Formula	System	Functional	Remark	Result
SiMe3(OMe) adsorbed on bare Ge(100), with buckled dimers (p(2×2))	coverage 0.78 per nm², intact	HSE06-D3//r2SCAN+rVV10	the same calculation in r2SCAN+rVV10 missed its lab check	adsorption energy, defined as E(adsorbate/surface) − E(surface) − E(free adsorbate) -1.10 eV
low-density a-InGaZnO$_4$ (ρ = 5.24 g/cm³)	O atom (neighbours Ga at 1.91 Å (which has 4 O), In at 2.18 Å (5 O), In at 2.22 Å (6 O), In at 2.23 Å (6 O)), defect-free, quenched sample 8	HSE06 ΔSCF on r2SCAN geometries	not checked against measurements; a learned potential made the glass	XPS chemical shift ΔE$_b$ of the O 1s level relative to its mean in the defect-free film 0.52 eV
tetragonal (P42/nmc) HfO2 with Cd on 3.12% of the cation sites and compensating vacancies on 1.56% of the O sites	stress-free, one quasi-random Hf31CdO63 cell	r2SCAN	not checked against measurements; the tetragonal cell is distorted, and is tetragonal only on average; the cell is held, and may deform if free; the atoms moved further after the cell was relaxed, which leaves some stress	average high-frequency dielectric constant ε$_∞$ 4.69
In-Ga-Zn oxide (amorphous, 3:2:1 metal atomic ratio)	Zn atom (bonded to 4 O at 1.92 to 2.13 Å), defect-free, quenched sample 2	r2SCAN	such values missed their lab check; a learned potential made the glass	⁶⁷Zn quadrupole coupling constant (C_Q) 21.2 MHz; EFG asymmetry parameter η 0.47
reaction Ru(EtCp)2(g) + 3/2 SiH3Cl(g) → RuSi(s) + 2 cyclo[C(CHCH3)CHCHCHCH](g) + 1/2 SiHCl3(g) + 3 H2(g)	-	rev-vdW-DF2	this method missed its lab check, putting depositions too far uphill	ΔE$_{elec}$ of reaction 0.97 eV; Gibbs free energy of reaction at 200 °C and 1 bar partial pressure of each gas -1.43 eV; Gibbs free energy of reaction at 300 °C and 1 bar partial pressure of each gas -1.86 eV; Gibbs free energy of reaction at 400 °C and 1 bar partial pressure of each gas -2.29 eV
the reaction CH2NH* → CH2N* + H* on Al-terminated Al3Ta(110)	-	harmonic transition-state theory on rev-vdW-DF2	this method missed its lab check on barriers	log₁₀ of the forward rate constant k$_f$ (s⁻¹) at 200 °C 1.5; log₁₀ of the forward rate constant k$_f$ (s⁻¹) at 300 °C 3.6; log₁₀ of the forward rate constant k$_f$ (s⁻¹) at 400 °C 5.1; lg(k$_{rev}$/s⁻¹) at 300 °C, site-normalised, unit coverages 3.7; log10 of the reaction probability per gas-surface collision at 300 °C -1.0
amorphous In-Ga oxide (In:Ga = 3:1)	O atom (bonded to 2 In and 1 Ga at 1.84 to 2.15 Å) (the lower in coupling of 2 such), defect-free, quenched sample 3	LAK on r2SCAN geometries	such values missed their lab check; a learned potential made the glass	C_Q(¹⁷O) 3.02 MHz
V_O + F near the interface of a-Al$_2$O$_3$ on a-InGaZn$_4$O$_7$	6.4 Å into the amorphous InGaZn4O7 from interface 1	HSE06	one site in one model; a lower structure may be missing; not checked against measurements	ΔE$_{pass}$ relative to F$_2$ molecules, E$_F$ at mid-gap of a-InGaZn$_4$O$_7$ (negative = exothermic) -3.55 eV; ΔE$_{pass}$ for HF → passivated defect + 1/2 H$_2$, E$_F$ at midgap of a-InGaZn$_4$O$_7$ (negative = exothermic) -0.65 eV
gas-phase dissociation Ru(cod)(CO)2⁻ → Ru(cod)(CO)⁻ + CO	cod: 1,5-cyclooctadiene	ωB97M-V//ωB97X-D3(BJ)	not checked against measurements	ΔE$_{diss}$(0 K) 1.93 eV
In-Ga-Zn oxide (amorphous, 2:3:1 metal atomic ratio)	Zn atom (bonded to 4 O; 2.80 Å from the defect) at interstitial H (charge +1; as a hydroxyl; nearest metals Ga at 2.4 Å, Ga at 2.7 Å, In at 2.7 Å, Zn at 2.8 Å and Ga at 2.9 Å)	LAK on r2SCAN geometries	such values missed their lab check; a learned potential made the glass	⁶⁷Zn quadrupole coupling constant (C_Q) -23.5 MHz
surface reaction TaF$_5$* + Si* → TaF$_4$* + SiF* on the Si-terminated TaSi$_2$(10-12) surface	-	harmonic transition-state theory on rev-vdW-DF2	this method missed its lab check on barriers	log10 of the site-normalized forward rate constant in s⁻¹ at unit coverages, 200 °C 5.6; log10 of the site-normalized forward rate constant in s⁻¹ at unit coverages, 300 °C 6.8; log10 of the site-normalized forward rate constant in s⁻¹ at unit coverages, 400 °C 7.7; lg(k$_{rev}$/s⁻¹) at 300 °C, site-normalised, unit coverages 2.1
bare (0001)-oriented ruthenium surface	F atom (in F4W; bonded to W, and to Ru of the surface; one of 2 alike) of the adsorbed product of the step WF5* → WF4* + F* (earlier: WF6 dissociates at its bond to F), coverage 0.99 per nm²	PBEsol ΔSCF on r2SCAN+rVV10 geometries	not checked against measurements; the product may have lower forms	BE(F 1s) + Φ(adsorbate-free surface) − BE(F 1s, F bonded to W in WF$_6$ gas) -3.49 eV
isolated neutral V–Ni atom pair	lowest electronic state found, the interaction energy over the bare nuclei's repulsion	scalar-relativistic r2SCAN	not checked against measurements	screening function at an interatomic distance of 0.5 Å 0.0593; screening function at an interatomic distance of 0.6 Å 0.0362; screening function at an interatomic distance of 0.7 Å 0.0230
Si-N bond breaking by acid hydrolysis (H$_3$O⁺ in water, Si3N4 cluster model Si(NH$_2$)$_3$-NHSiF$_3$)	3 further explicit waters, etchant at 1 mol/L, associative path	ωB97M-V/C-PCM//B3LYP-D4	this method missed its lab check; the change with temperature is unreliable; probably overstates the barrier, as another protonated group would leave first; ωB97M-V's Si-N barriers are far below those from measured etch rates	common logarithm of the transition-state theory (TST) rate per bond per second in 1 molar etchant at 80 °C -3.3; common logarithm of the transition-state theory (TST) rate per bond per second in 1 molar etchant at 160 °C -0.5
dissociative electron ionisation of an isolated WCl$_3$(OH) molecule into WCl$_2$(OH)⁺, atomic chlorine and 2 outgoing electrons	-	r2SCAN-D4//ωB97X-D3(BJ)	not checked against measurements; a ground state's spin is unsure	0 K thermochemical limit for the reaction 11.45 eV
the first transition state in the aqueous cleavage of the Ge-O bond of Ge(OH)3-OSi(OH)3 (a cluster model of SiGe's oxide) by water	3 further explicit waters, in pure water, associative path; at this point: Ge-O forms	ωB97M-V/SMD//B3LYP-D4	-	Ge-O WBO (bond to leaving group) 0.72; IAO atomic charge at the Ge centre 1.77 e; charge of the departing O atom in the intrinsic atomic orbital basis -0.98 e; Wiberg bond index (WBI) for the incipient Ge–O bond 0.16
decomposition of surface-bound BHN(CH$_3$)$_2$ to surface-bound BN(CH$_3$)$_2$ and hydrogen adatom on Mo(321)	-	rev-vdW-DF2	this method missed its lab check	activation energy from the adsorbed reactant 0.15 eV
Co(CO)$_3$(NO)/Si(100)-(2×1)-H (one H bonded to each dimer atom)	coverage 0.85 per nm², reacted: 1 of its O on 1 Si, its N on 1 Si, inserted into a surface bond, and in the surface 1 Si-Si bond opened	HSE06-D3//r2SCAN+rVV10	not checked against measurements; other products may be lower	energy of reactive adsorption from the gas phase, negative for exothermic adsorption -0.90 eV
zirconium-doped wurtzite Al$_{0.75}$Sc$_{0.25}$N (12.5% of the cation sites) with 4.17% compensating cation vacancies	stress-free, one quasi-random Al28Sc12Zr6N48 cell, single domain	r2SCAN+rVV10	this method missed its lab check	d33 25.5 pm/V; d31 -8.6 pm/V; d15 -1.6 pm/V; effective piezoelectric coefficient d33,f of a clamped film along c 14.78 pm/V
amorphous In-Ga-Zn oxide (In:Ga:Zn = 1:1:2)	O atom (bonded to 2 In, 1 Ga and 1 Zn; 3.69 Å from the defect) at an O vacancy holding two H (charge +2; as one H on metal and a hydroxyl; the missing O was bonded to 3 In and 1 Zn; nearest metals Zn at 1.9 Å, In at 2.0 Å, In at 2.3 Å, In at 2.9 Å and Zn at 3.7 Å)	HSE06 on r2SCAN geometries	such values missed their lab check; a learned potential made the glass	C_Q(¹⁷O) 3.58 MHz
N_O in amorphous In-Ga-Zn-O (In:Ga:Zn = 3:1:2)	at an O site originally bonded to Ga at 1.88 Å, Zn at 2.01 Å, In at 2.10 Å, In at 2.16 Å	r2SCAN	a learned potential made the glass; not checked against measurements, and a related check on crystals missed; the RPA puts such levels lower in energy; one site in one model; may include the glass's own relaxation	trap depth E$_c$ − E$_t$ (-/+) 0.39 eV
third intermediate in the aqueous cleavage of the Si-N bond of Si(NH2)3-NHSiH3 (a cluster model of silicon nitride) by water (helped by F⁻)	3 further explicit waters, etchant at 1 mol/L, associative path; at this point: adduct	B3LYP-D4/C-PCM	-	d(Si–N) for the bond to the leaving group 2.054 Å; d(Si–O) of the new bond 1.612 Å; angle of the new bond relative to the bond to the leaving group 94 °
substitutional N on the O site in amorphous In-Ga-O (In:Ga = 1:2)	at an O site originally bonded to Ga at 1.83 Å, In at 2.06 Å, In at 2.15 Å, Fermi level at the conduction band minimum, against ½N2 and ½O2	r2SCAN	a learned potential made the glass; not checked against measurements, and a related check on crystals missed; a single hole may be bound too weakly; one site in one model	formation energy in charge state 0 4.43 eV
isolated Ru adatom on Cu(100) under 3% biaxial tensile strain	-	r2SCAN+rVV10	this method missed its lab check on metal adatoms; the adatom is metastable, as it's lower once it enters or rearranges the surface	E$_{ad}$, free-atom reference (negative for exothermic adsorption) -3.951 eV
aqueous [Si(C2H4NO2)2(OH)2]	octahedral, singlet, ligand bound by 2 amine N and 2 carboxyl O; ligand, in any protonation state: glycinate	B3LYP-D4/C-PCM with no outer waters	-	length of the O–H bond to the most positive H atom 0.967 Å; zero-point energy 457.8 kJ mol⁻¹; coordination number of silicon 6
solution equilibrium C$_4$H$_7$NO$_4$ ⇄ C$_4$H$_6$NO$_4$⁻ + H⁺ (solvent: water)	ligand, in any protonation state: iminodiacetate	r2SCAN-D4/SMD//B3LYP-D4 with 12 explicit outer waters	the method's mean absolute error on like measurements is 2.0 log units	acidity constant pK_a at 25 °C 3.4
*SiH$_4$ → *SiH$_3$ + *H on NiSi$_2$(111) (Si-terminated)	-	r2SCAN+rVV10//rev-vdW-DF2	the same calculation in rev-vdW-DF2 missed its lab check	activation energy from the adsorbed reactant 0.76 eV; transition-state energy referenced to the vapor-phase reactant 0.56 eV
amorphous SiO2 with 4.1 Si-CH3 per nm²	etch step (*O)3Si(CH3) + H2O(g) → (*O)3Si(OH) + CH4(g) (H2O replacing CH3), at the Si that starts bonded to O at 1.61, O at 1.64, O at 1.66 and C at 1.84 Å, whose 1.84 Å bond breaks, 1.45 nm² cell	HSE06-D3(BJ)//r2SCAN+rVV10	r2SCAN+rVV10 missed its lab check on barriers; may include the release of crowding strain; one patch of a glass that a learned potential made; one site of one small amorphous model	E$_{act}$ (adsorbed reactants → TS) 2.27 eV; E$_{TS}$ (relative to separated reactants) 1.89 eV; activation energy of the reverse reaction starting from the adsorbed products 3.16 eV
In-Ga-Zn oxide (amorphous, 5:1:6 metal atomic ratio)	In atom (with a share of the trapped electrons; neighbours O at 2.06, 2.25 and 2.33 Å; nearest metal In at 2.88 Å; 3.65 Å from the defect) at interstitial H (charge -1; as a hydroxyl; nearest metals Zn at 2.4 Å, Zn at 2.5 Å, In at 2.7 Å, Zn at 2.9 Å and Zn at 3.3 Å)	LAK ΔSCF on r2SCAN geometries	not checked against measurements; a learned potential made the glass; it may ionize in a larger cell; metals trap two of the electrons, and in HSE06 such forms are almost never as stable as charge +1; without the cell's charged background, about 0.2 eV higher per unit of positive charge	XPS chemical shift ΔE$_b$ of the In 3d level relative to its mean in the defect-free film -0.39 eV
In-Ga-Zn oxide (amorphous, 2:1:1 metal atomic ratio)	O atom (bonded to 2 In and 2 Zn; 3.89 Å from the defect) at an O vacancy (charge +2; the missing O was bonded to 2 In and 1 Ga; nearest metals In at 2.2 Å, Ga at 2.7 Å, Zn at 2.7 Å, In at 2.7 Å and Zn at 3.0 Å)	r2SCAN	not checked against measurements; a learned potential made the glass; without the cell's charged background, about 0.2 eV higher per unit of positive charge; with the core hole its sign may differ	O 1s binding energy shift in the initial-state approximation, relative to the O mean in the pristine film -0.19 eV; initial-state O 1s core-level binding energy shift relative to the same atom in the defect-free structure 0.25 eV
the gas-phase dissociative ionization e⁻ + Ta(NtBu)(NMe2)2 → Ta(NMe2)2 + NtBu⁺ (rearranged) + 2 e⁻	-	ωB97M-V//ωB97X-D3(BJ)	not checked against measurements	0 K thermochemical limit for the reaction 11.82 eV
[TaO(OH)$_4$(H$_2$O)]⁻ + H$_4$SiO$_4$ = [TaO(H$_3$SiO$_4$)(OH)$_3$(H$_2$O)]⁻ + H$_2$O (aqueous)	ligand, in any protonation state: silicate	ωB97M-V/C-PCM//B3LYP-D4 with no outer waters	not checked against measurements, and ωB97M-V/SMD's mean absolute error on binding constants is 8.1 log units	log10(K$_{eq}$) at T = 25 °C 6.1